Simulation summary

Formula; Space group; Case; Method; Remark; Result
monoclinic Ir₂La₅ (100) surface; C2/c, no. 15; top layer La, then Ir; r2SCAN; -; mean tensile surface stress (τ11 + τ22)/2 0.8 N/m
cubic Y₂O₃; Ia3̄, no. 206; migration of the palladium interstitial, bixbyite, q=+2, unpaired electrons: 2; HSE06; "If the spin changes on the way, to 0 unpaired electrons, the barrier in r2SCAN could be as low as 1.27 eV; If the spin changes on the way, to 0 unpaired electrons, the barrier in HSE06 could be as low as 1.28 eV"; E_mig for 3D diffusion 1.88 eV
rhombohedral AlPtSrBa; R3m, no. 160; -; r2SCAN+rVV10; -; total spin mag. moment incl. SO coupling 0.68 μB per formula unit
stibiocolumbite (NbSbO₄); -; point defect Hᵢ, in the growth that favours it most; r2SCAN with HSE06 band edges; -; "formation energy E_f of the defect with charge +1 for a Fermi level at the top of the valence band -1.48 eV; formation energy E_f of the defect with charge -1 for a Fermi level at the top of the valence band 4.50 eV"
tetragonal Ti₃HfBa₄O₁₂ (110) surface; I4mm, no. 107; top layer a half layer of O, then Ba₂HfTiO₂, from the bulk band edges; HSE06; -; valence band maximum below the vacuum level 6.90 eV
monoclinic C₄H₄CaO₆; C2/c, no. 15; point defect S(O), site 8f at 0.1 0.46 0.8; r2SCAN+rVV10 with HSE06 band edges; -; "0–0 transition energy for electron capture starting from charge state +1 5.15 eV; E_rel (e⁻ capture at q = +1) 1.07 eV; avg. phonon energy (e⁻ capture at q = +1) 114 meV; classical electron capture barrier ΔEb (initial charge +1) 3.90 eV; emission peak energy for radiative electron capture in charge state +1 4.08 eV; full width at half maximum of the emission band at 300 K for electron capture at charge +1 0.83 eV"
monoclinic Bi₃AsSe₃ (101̄) surface; P2₁/m, no. 11; top layer a half layer of Bi, then Se, a half layer of As, a half layer of Bi and Bi; r2SCAN+rVV10; -; surface formation energy 0.39 J m-2
monoclinic Zn₃Ag₂F₈; C2/m, no. 12; point defect Va(Ag), in the growth that favours it most; r2SCAN with HSE06 band edges; "further charges may be stable; Its formation energy is below zero at every Fermi level, so either the crystal takes up this defect in bulk, or a competing phase that would limit it isn't listed"; E_form (EF at midgap) -0.16 eV